1T-titanium diselenide was studied in r2SCAN meta-GGA (remark: doubtful: it includes the strain energy of another functional's geometry), where its ΔEf equals -1.27 eV atom⁻¹.